First-principles data

crystal, symmetry, system, functional, result
monoclinic Bi4O3(BO3)2, "P21/c, monoclinic", -, DFT-r2SCAN, gap slope with pressure 1.0 meV/GPa; calculated gap slope with log volume -0.07 eV; calculated least direct gap slope with log volume -0.07 eV; hydrostatic bulk modulus 73.6 GPa
tetragonal Ca2TiPt3Si4, "P-4m2, tetragonal", -, DFT-r2SCAN, bulk modulus 126 GPa
monoclinic RbScTiBr6, "C2/c, monoclinic", -, r²SCAN+U+rVV10, energy above hull 34 meV/atom; density 3.53 g/cm³
tetragonal Sc4RhPd3, "P4/mmm, tetragonal", -, DFT-r2SCAN, resistivity times mean free path along worst axis 10.2 ×10⁻¹⁶ Ω m²
LaCuAl5, P4/mmm, -, DFT-r2SCAN, "electrons per atom (filled shells, La 5d) 3.0; band centre from the Fermi level (filled shells, La 5d) -2.69 eV; electrons per atom (filled shells, La 4f) 0.2; band centre from the Fermi level (filled shells, La 4f) -1.32 eV; electrons per atom (filled shells, Cu 3d) 9.7; band centre from the Fermi level (filled shells, Cu 3d) -4.36 eV"
RbCdFeBr5, C2/c, -, r²SCAN+U+rVV10, field gradient Vzz (Rb) 3.53 ×10²¹ V/m²; field gradient's asymmetry (Rb) 0.17; quadrupole coupling size (Rb) 11.4 MHz; highest NQR line (Rb) 5.73 MHz; field gradient Vzz (Cd) -8.23 ×10²¹ V/m²; field gradient's asymmetry (Cd) 0.71
orthorhombic HfRhSi, "Pnma, orthorhombic", -, DFT-r2SCAN, volume 15.6 Å³/atom
orthorhombic CaPd3Sn2, "Pnma, orthorhombic", -, DFT-r2SCAN, formation energy -0.70 eV/atom
Nb2AuAl, P4/mmm, -, DFT-r2SCAN, interband ε2 (3 eV) 15; interband ε2 (5 eV) 7.5
KTlMnCl4, P21/m, -, DFT-HSE06, calculated least direct gap 5.12 eV; calculated band gap with spin-orbit coupling 4.81 eV
monoclinic (C6H8N4)Cl2, "C2/m, monoclinic", -, r²SCAN+rVV10, shear modulus 5.7 GPa; Young's modulus 15.1 GPa; Poisson ratio 0.34; density 1.57 g/cm³; hydrostatic bulk modulus 12.4 GPa; universal anisotropy index 10
cubic Y4RuCd, "F-43m, cubic", 99Ru Mössbauer resonance, DFT-r2SCAN, isomer shift against Ru metal (Ru) 0.25 mm/s; quadrupole coupling (Ru) 0.56 mm/s; field gradient Vzz (Ru) 7.27 ×10²¹ V/m²; field gradient's asymmetry (Ru) 0.00
Li3Nb7O19, P63/m, -, DFT-r2SCAN, mean Bader basin volume (Li) 4.0 Å³; mean Bader basin volume (Nb) 8.8 Å³; mean Bader basin volume (O) 13.8 Å³
monoclinic RbMnVCl6, "C2, monoclinic", -, r²SCAN+U+rVV10, field gradient Vzz (Rb) -3.15 ×10²¹ V/m²; field gradient's asymmetry (Rb) 0.06; quadrupole coupling size (Rb) 10.2 MHz; highest NQR line (Rb) 5.09 MHz; field gradient Vzz (Mn) 0.60 ×10²¹ V/m²; field gradient's asymmetry (Mn) 0.84
orthorhombic Y5Ni2Au2, "Cmce, orthorhombic", -, DFT-r2SCAN, plasma frequency 2.08 eV; rms Fermi velocity 2.44 ×10⁵ m/s; resistivity times mean free path 30.6 ×10⁻¹⁶ Ω m²; lowest plasma frequency 1.65 eV; highest plasma frequency 2.32 eV; resistivity times mean free path along best axis 25.7 ×10⁻¹⁶ Ω m²
triclinic C3H12NNaO8P2, "P-1, triclinic", -, r²SCAN+rVV10, electron mass (at 17° from the normal to the bc plane) 0.98 m_e; electron mass (at 17° from c) 1.2 m_e; electron mass (at 15° from b) 2.7 m_e